Simulation summary

We ran PBEsol on r2SCAN geometries on Te_Ru at the (0001) I1 stacking fault in ruthenium (Ru) (P63/mmc) (remark: not checked against measurements; the reference site may not be converged) and found that its segregation energy (on the site nearest the fault plane, negative if bound) is -0.546 eV.